DFT results

1. In₂Al₂NSb₃ (Amm2): r2SCAN crystal density 4.913 g/cm3, mean nearest-neighbour distance 2.348 Å, lattice constant a 4.396 Å, b lattice parameter 7.170 Å, cell length c 14.22 Å, average distance from the Sb site to its 4 nearest neighbors 2.792 Å
2. RbCsAgAu3P2 (Cm): r2SCAN crystal density 6.195 g/cm3, mean nearest-neighbour distance 2.672 Å, lattice constant a 15.27 Å, b lattice parameter 6.241 Å, cell length c 5.862 Å, β (conventional cell) 110.0 deg
3. HfInSeS (R3m): r2SCAN crystal density 6.703 g/cm3, mean nearest-neighbour distance 2.806 Å, lattice constant a 3.618 Å, cell length c 26.51 Å, average distance from the Hf site to its 6 nearest neighbors 2.607 Å
4. BaZnGa intermetallic (P6₃/mmc): r2SCAN crystal density 5.257 g/cm3, mean nearest-neighbour distance 2.894 Å, lattice constant a 4.387 Å, cell length c 10.33 Å, average distance from the Ba site to its 12 nearest neighbors 3.617 Å
5. CuTaO3 (R-3c): HSE06 crystal density 8.794 g/cm3, mean nearest-neighbour distance 2.001 Å, lattice constant a 5.225 Å, cell length c 14.02 Å, average distance from the Cu site to its 3 nearest neighbors 2.046 Å
6. MgCdPbSiPAs3 (P1): r2SCAN crystal density 5.049 g/cm3, mean nearest-neighbour distance 2.421 Å, lattice constant a 5.986 Å, b lattice parameter 6.024 Å, cell length c 7.103 Å, average distance between Mg and its 4 nearest neighbours 2.624 Å
7. gallium indium nitride (Ga₅InN₆) (P3m1): r2SCAN crystal density 6.291 g/cm3, mean nearest-neighbour distance 1.953 Å, lattice constant a 3.235 Å, cell length c 15.95 Å, average distance from the In site to its 4 nearest neighbors 2.101 Å
8. indium aluminum antimonide (InAl₃Sb₄) (R3m): r2SCAN crystal density 4.598 g/cm3, mean nearest-neighbour distance 2.689 Å, lattice constant a 4.432 Å, cell length c 43.49 Å, average distance from the In site to its 4 nearest neighbors 2.787 Å
9. tantalum niobium silicide (TaNb₂Si₂) (P4/mbm): r2SCAN crystal density 8.908 g/cm3, mean nearest-neighbour distance 2.532 Å, lattice constant a 6.709 Å, cell length c 3.503 Å, average distance between Ta and its 4 nearest neighbours 2.641 Å
10. Zr₂As₂S (I4/mmm): r2SCAN crystal density 3.714 g/cm3, mean nearest-neighbour distance 2.493 Å, lattice constant a 5.138 Å, cell length c 12.34 Å, average distance from the As site to its 4 nearest neighbors 2.664 Å
11. hafnium gallium nitride (Hf₂GaN) (P6₃/mmc): r2SCAN crystal density 11.90 g/cm3, mean nearest-neighbour distance 2.398 Å, lattice constant a 3.205 Å, cell length c 13.82 Å, average distance from the Hf site to its 3 nearest neighbors 2.241 Å
12. Ca₃PBr₃ (Pm3̄m), -0.5% uniaxial strain along [001]: r2SCAN crystal density 3.230 g/cm3, mean nearest-neighbour distance 2.920 Å, min. Ca–1NN distance 2.918 Å, largest Ca–ligand distance in the first coordination shell 2.934 Å, average strain perpendicular to the loading direction 0.062 %